Within HSE06 on r²SCAN geometries, hafnium(IV) oxide [Pca2$_{1}$, #29] (polar orthorhombic structure, axes b < c < a, in tension along [100], other stresses relaxed) (remark: the same calculation in r2SCAN missed its lab check; the functionals may not fail in the same way) is found to have an ideal tensile strength estimated at the r2SCAN peak strain of 9.34 GPa.
Within PBEsol on r²SCAN geometries, Os interstitial migration in tantalum disilicide [P6$_{2}$22, #180] (remark: not checked against measurements) is found to have a diffusion barrier along [001] of 2.01 eV, a migration barrier in all three dimensions of 2.14 eV and a formation energy of the highest transition state for Os migration, referenced to bulk Os of 5.59 eV.
Within HSE06 (partly with r²SCAN force constants) + T-matrix and Boltzmann transport, interstitial Zn in wurtzite GaN [P63mc] (neutral, 1e20 defects/cm³) (remark: the same calculation in r2SCAN missed its lab check) is found to have an average phonon-defect relaxation rate 1/τ at 1 THz, force-constant change only of 0.073 ns⁻¹, an average phonon-defect relaxation rate 1/τ at 1.5 THz, force-constant change only of 0.42 ns⁻¹, an average phonon-defect relaxation rate 1/τ at 2 THz, force-constant change only of 1.6 ns⁻¹, an average phonon-defect relaxation rate 1/τ at 3 THz, force-constant change only of 19 ns⁻¹, an average phonon-defect relaxation rate 1/τ at 4 THz, force-constant change only of 120 ns⁻¹ and an average phonon-defect relaxation rate 1/τ at 6 THz, force-constant change only of 110 ns⁻¹.
Within r2SCAN, an O atom (bonded to 3 In; 3.44 Å from the defect) at an O vacancy with one H 2.3 Å away (charge -1; as H on metal; the missing O was bonded to 1 In, 1 Ga and 1 Zn; the metals nearest to the vacant site are Ga at 1.6 Å, In at 1.8 Å, Zn at 2.6 Å, Zn at 2.9 Å and Ga at 3.4 Å) in amorphous InGaZnO_x (In/Ga/Zn molar ratio 2/1/1) (remark: not checked against measurements; a learned potential made the glass; metals trap two of the electrons, and in HSE06 such forms are almost never as stable as charge +1; without the cell's charged background, about 0.2 eV higher per unit of positive charge; with the core hole its sign may differ) is found to have an O 1s BE shift (initial state only) vs. mean O BE of the defect-free film of -0.67 eV and a defect-induced initial-state shift in the O 1s binding energy of the same atom of -0.15 eV.